When Mn replacing Ru at the peak of the γ-surface path for a 1/3[-12-10] displacement on (10-10) in Ru (P6<sub>3</sub>/mmc) is calculated with r2SCAN meta-GGA, the magnetic moment of Mn (on the site nearest the fault plane) is 3.43 μB and the magnetic moment of Mn (far from the fault) is 3.10 μB.
When Mn_Zn at the PSF on the (11-20) plane in ZnO (P6<sub>3</sub>mc) (shift vector 1/2[1-101], supercell charge 0) is calculated with r2SCAN meta-GGA, the magnetic moment of Mn (on the site nearest the fault plane) is 4.47 μB and the magnetic moment of Mn (far from the fault) is 4.47 μB.